DFT results

According to r2SCAN, tetragonal TiNbCN in P4mm has an electronic DOS in a window of about ±0.2 eV centered on the Fermi energy of 0.403 states/eV per atom. According to PBEsol, rhombohedral Y3S2 in R-3m has an electronic DOS in a window of about ±0.2 eV centered on the Fermi energy of 0.940 states/eV per atom, an arithmetic mean of the Voigt and Reuss shear moduli of 39.43 GPa, an isotropic Young's modulus in the Voigt–Reuss–Hill (VRH) scheme of 101.1 GPa, an elastic stiffness coefficient c11 of 135.8 GPa, an elastic stiffness coefficient c12 of 32.08 GPa and an elastic stiffness coefficient c13 of 58.44 GPa. At the WC level, monoclinic scandium sesquitelluride (Sc2Te3) in C2/c (at 6 gigapascals) shows an electronic DOS in a window of about ±0.2 eV centered on the Fermi energy of 0.115 states/eV per atom. According to r2SCAN+rVV10, CoNi5 in P4/mmm (+0.8% uniaxial strain along [110]) has an electronic DOS in a window of about ±0.2 eV centered on the Fermi energy of 1.066 states/eV per atom, an electron spin polarization in an energy window around E_F of -75.47 % and a highest spin magnetic moment among all atomic sites of 1.986 Bohr magnetons. At the HSE06 level, orthorhombic HfNb2Mo3 in Cmmm shows an electronic DOS in a window of about ±0.2 eV centered on the Fermi energy of 0.839 states/eV per atom. According to r2SCAN+rVV10, trigonal HfNbSi2C4 in P3m1 has an electronic DOS in a window of about ±0.2 eV centered on the Fermi energy of 0.361 states/eV per atom. According to HSE06, tetragonal BaRh2Sb2 in I4/mmm has an electronic DOS in a window of about ±0.2 eV centered on the Fermi energy of 0.462 states/eV per atom, an arithmetic mean of the Voigt and Reuss shear moduli of 34.42 GPa, an isotropic Young's modulus in the Voigt–Reuss–Hill (VRH) scheme of 88.27 GPa, an elastic stiffness coefficient c11 of 120.6 GPa, an elastic stiffness coefficient c12 of 49.24 GPa and an elastic stiffness coefficient c13 of 53.58 GPa. At the vdW-DF-cx level, orthorhombic NiCu5Sn2 in Amm2 (constrained to the AgCu5Sn2 lattice) (remark: doubtful) shows an electronic DOS in a window of about ±0.2 eV centered on the Fermi energy of 0.414 states/eV per atom. At the AM05 level, monoclinic molybdenum diphosphide (MoP2) in C2/m (at 12 gigapascals) shows an electronic DOS in a window of about ±0.2 eV centered on the Fermi energy of 0.183 states/eV per atom. At the LDA level, hexagonal VCuNi in P-6m2 (constrained to the VPtNi lattice) shows an electronic DOS in a window of about ±0.2 eV centered on the Fermi energy of 1.015 states/eV per atom and an average Fermi velocity of 2.640 10⁵ m/s. At the LDA level, InAl2P3 in Immm shows an electronic DOS in a window of about ±0.2 eV centered on the Fermi energy of 0.434 states/eV per atom. According to HSE06, monoclinic Ge3PbC4 in Pm has an electronic DOS in a window of about ±0.2 eV centered on the Fermi energy of 0.195 states/eV per atom.